Calculated properties

Formula	Symmetry	System	Method	Remark	Result
Rh5Ta4Mg	P4/mmm	(1 1 0) slab, t_film = 8.2 Å	HSE06	doubtful: it includes the strain energy of another functional's geometry	surface energy 2.45 J/m²
VFr2OF5	I4mm	N-on-O substitution (N_O), 1 of 4 replaced	r2SCAN	-	lattice constant a 6.420 Å; lattice constant c 9.419 Å; change in volume per atom 0.322 %
Sn2CdS3	Imm2	-	rVV10	-	density of states within about 0.2 eV of the Fermi level 0.038 states/eV per atom
RhMnHf2	P4/mmm	Fe-on-Mn substitution (Fe_Mn), 1 of 8 replaced	r2SCAN	-	density of states within about 0.4 eV of the Fermi level 0.344 states/eV per atom
CsIF	I4/mmm	(0 0 1) slab, t_film = 10.5 Å	PBEsol	-	surface energy 1.02 J/m²
B1 CdSe	-	Gd-on-Cd substitution (Gd_Cd), 1 of 16 replaced	BEEF-vdW	doubtful: it includes the strain energy of another functional's geometry	substitution energy -3.83 eV
AlIr2Ta2Sb	I-42d	-	PET-MAD-S 1.6 (machine-learned potential)	-	shear modulus (Hill average) 73.88 GPa; Young's modulus (Hill average) 194.1 GPa; elastic constant C11 259.0 GPa; elastic constant C12 133.5 GPa; elastic constant C13 128.2 GPa; elastic constant C33 263.2 GPa
ZnSc3Mg	Cmcm	(0 0 1) slab, t_film = 9.4 Å	PBEsol	-	surface energy 1.17 J/m²